When the (310) Sc$_5$GaTe$_4$ surface [I4/m] is calculated with r2SCAN+rVV10, the surface energy is 0.67 J/m^2.
We ran DFT (r2SCAN) on the (001) surface of CaNiBN [P4/nmm] (no spin) and found that its surface energy is 0.78 J/m^2.